{"compound": "one Sc atom on free-standing pristine monolayer 1T-PtS2", "system": "at the transition state for passing through", "method": "r2SCAN+rVV10", "distance from the sheet's mid-plane [Å]": 0.40, "Bader charge of Sc [e]": 1.74, "Hirshfeld moment of Sc [μB]": 0.00, "net spin moment [μB]": 1, "shortest Sc-S distance [Å]": 2.39, "shortest Sc-Pt distance [Å]": 2.46}
{"compound": "SiH4 adsorbed on Mo(110) precovered with 10.7 F per nm²", "system": "1.12 nm² cell", "method": "rev-vdW-DF2", "remark": "the layer rearranges into a higher form than its reference, and a lower one may exist; an adsorbed state may be short-lived; it may split as it lands; the layer has a lower arrangement that the search missed", "net Bader charge on the adsorbate [e]": -0.34, "work function change on adsorption [eV]": 0.01, "highest harmonic wavenumber of the adsorbate [cm-1]": 2151}
{"compound": "C interstitial solute at the 22° (10 -9 -1 7)/(5 -11 6 7) asymmetric GB in hcp-Ru", "system": "site ranked 20 of 101 from the most stable by a learned potential, 0.84 solute atoms per nm²", "method": "r2SCAN meta-GGA", "shortest C-Ru distance [Å]": 1.96, "Bader charge of the C solute [e]": -0.81, "Voronoi volume of the C solute [Å³]": 9.8}
{"compound": "vitreous SiO2", "system": "reaction Si-O + HBr → Si-Br + H-O of one molecule with one Si-O bond, at the bond with the lowest transition state found", "method": "r2SCAN on r2SCAN+rVV10 geometries", "remark": "barely checked against measurements; a learned potential made the glass; probably about 0.2 eV too low, to judge by coupled cluster on molecules", "activation barrier (from the molecule's lowest state beside the bond) [eV]": 0.89}
{"compound": "amorphous In-Ga-Zn-O (In:Ga:Zn = 3:1:2)", "system": "In atom (bonded to 5 O; 3.30 Å from the defect) at interstitial H (charge +1; as a hydroxyl; nearest metals Zn at 2.3 Å, Ga at 2.4 Å, Zn at 2.7 Å, In at 2.8 Å and Ga at 2.9 Å)", "method": "r2SCAN meta-GGA", "remark": "such values missed their lab check, which had only other elements; a learned potential made the glass", "quadrupole coupling C_Q of ¹¹⁵In [MHz]": -287, "field-gradient asymmetry η": 0.61}
{"compound": "polar orthorhombic (Pca21) ZrO2 with Ti on 6.25% of the cation sites", "system": "(001) film at +1% biaxial strain, one quasi-random Zr30Ti2O64 cell, uniform polarization reversal through the tetragonal structure", "method": "r2SCAN+rVV10", "remark": "the tetragonal structure is distorted", "mean travel of the anions relative to the cations [Å]": 0.522, "effective charge of an anion over its travel [e]": -1.93}
{"compound": "anatase TiO2", "space_group": "I41/amd", "system": "Mn migration by the interstitial mechanism, path: the lowest for long-range travel, charge +3", "method": "HSE06 hybrid DFT", "remark": "not checked against measurements", "migration barrier [eV]": 1.00, "migration volume (positive if pressure raises the barrier) [Å³]": 1.5}
{"compound": "AlH(CH3)Br* → AlH(CH3)* + Br* on the Al-terminated Al3Ti(110) surface", "method": "harmonic transition-state theory on optB88-vdW//rev-vdW-DF2", "remark": "the same calculation in rev-vdW-DF2 missed its lab check on barriers", "log10 of the forward rate constant in s⁻¹ (200 °C)": 11.3, "log10 of the forward rate constant in s⁻¹ (300 °C)": 11.5, "log10 of the forward rate constant in s⁻¹ (400 °C)": 11.7, "log10 of the backward rate constant in s⁻¹ (300 °C, per site at unit coverages)": 12.6, "log10 of the reaction probability per collision from the gas (300 °C)": 0.0}
{"compound": "GaInO4Zn", "space_group": "No. 10", "system": "Sb dopant on a Ga site, with its cations ordered, in its lowest form at each charge", "method": "HSE06 hybrid DFT", "remark": "not checked against measurements", "lowest principal value of the elastic dipole (positive if it expands the crystal) (charge 0) [eV]": 8.3, "middle principal value of the elastic dipole (positive if it expands the crystal) (charge 0) [eV]": 14.6, "highest principal value of the elastic dipole (positive if it expands the crystal) (charge 0) [eV]": 18.0}
{"compound": "gaseous VO(NH2)2", "system": "name: diamidooxovanadium", "method": "binary-encounter-Bethe (BEB) theory on Hartree-Fock orbitals with an ωB97M-V threshold", "remark": "not checked against measurements; its ionization threshold is unsure; Hartree-Fock's electronic state may differ from DFT's", "total electron-impact ionization cross section at 70 eV [Å²]": 9.48, "total electron-impact ionization cross section at 100 eV [Å²]": 9.54, "total electron-impact ionization cross section at 200 eV [Å²]": 8.02, "total electron-impact ionization cross section at 500 eV [Å²]": 4.95, "total electron-impact ionization cross section at 1000 eV [Å²]": 3.06}
{"compound": "InN", "system": "C dopant on an In site, with chemical potentials relative to the elements of 0 eV for C and 0 eV for In", "method": "r2SCAN with HSE06 band edges", "remark": "an unsure finite-size correction; not checked against measurements", "formation energy with Fermi level at valence band top (charge +1) [eV]": 2.56, "formation energy with Fermi level in mid gap [eV]": 2.90}
{"compound": "polar Pca2₁ phase of ZrO2 with 3.12 cat.% Ca and compensating vacancies on 1.56% of O sites", "system": "(001) film at -1% biaxial strain, one quasi-random Zr31CaO63 cell, uniform polarization reversal through the tetragonal structure", "method": "HSE06 on r2SCAN+rVV10 geometries", "theoretical band gap (at the transition state) [eV]": 5.37}